First-principles data

compound  symmetry  case  functional  result
InBiTe2  R-3m, rhombohedral  -  Boltzmann equation in the hybrid HSE06  κC/(κP + κC) at 300 K (phonon BTE, HSE06) 16.01 %; mean frequency-normalised phonon linewidth at 300 K from HSE06 Boltzmann transport 4.98 %
Pd2SbTe  P-6m2, hexagonal  -  r2SCAN+rVV10, from the Fermi surface  average plasma frequency 5.59 eV
YTe3  Cmcm, orthorhombic  -  HSE06, intrinsic part, bands filled at 300 K  spin Hall conductivity σSH from the HSE06 hybrid functional 95 ħ/e S/cm; SHC for spin along the spin-current direction (HSE06) 130 ħ/e S/cm
Ga2BaO4  P21/m, monoclinic  temperature: 300, mass of: Ba, mass: 87.6  Boltzmann equation in r2SCAN, with Ba's mass set to 87.6  wave-like tunneling fraction of the lattice thermal conductivity at 300 K from the Boltzmann transport equation in r2SCAN with the mass of one element altered 7.91 %; four-phonon scattering fraction for heat-carrying modes at 300 K from the Boltzmann transport equation with r2SCAN and an altered atomic mass for one element 6.3 %; κ-weighted median phonon MFP at 300 K with mass substitution on one element (Boltzmann transport, r2SCAN meta-GGA) 34.2 nm; κL along a at 300 K (BTE, r2SCAN, one element's mass modified) 8.97 W/mK; κL along b at 300 K (r2SCAN, phonon BTE, modified mass for one element) 6.09 W/mK; lattice thermal conductivity along the c axis at 300 K (BTE, r2SCAN, one element's mass modified) 4.10 W/mK
ilmenite-type ZnGeO3  R-3, rhombohedral  -  PBEsol  bulk elastic modulus 185 GPa
PbSc2Te4  C2/m  -  AMSET without the carriers' screening of phonons (r2SCAN's bands fitted to HSE06's, with spin-orbit coupling)  μe (AMSET, 300 K) 76 cm² V⁻¹ s⁻¹; maximum n-type power factor at 300 K (AMSET) 11.5 μW/(cm K²); AMSET-predicted Seebeck coefficient α at 300 K for 10¹⁹ cm⁻³ electron doping -256 μV K⁻¹; ZT at optimal n-type doping (T = 300 K, assumed κL) 0.23; AMSET-calculated n-type mobility at 300 K along the axis with the second-highest mobility 61 cm² V⁻¹ s⁻¹; polar optical phonon scattering rate of electrons in the pure crystal at 300 K 71.6 per ps
Tl2Zr(BO3)2  R-3m  -  optB86b-vdW  formation energy from the elements -2.4 eV atom⁻¹
AlCdSbTe  R3m, rhombohedral  -  HSE06+D3  calculated bandgap 2.0 eV
In3AgP2Se2  P-4m2, tetragonal  -  r2SCAN+rVV10  modulus of rigidity (G) 20 GPa; Young's modulus (Y) 54 GPa
NiTlAsO4  R-3, rhombohedral  -  r2SCAN  average volume per atom 15 Å3/atom
Ti2HfC3  P-3m1, trigonal  spin polarization neglected  r2SCAN  average volume per atom 11 Å3/atom
V2Si2O7  P-1, triclinic  -  Boltzmann equation in r2SCAN+U  wave-like tunneling fraction of the lattice thermal conductivity at 300 K from the Boltzmann transport equation with r2SCAN+U 6.00 %; mean relative phonon linewidth at 300 K (BTE, r2SCAN+U) 2.20 %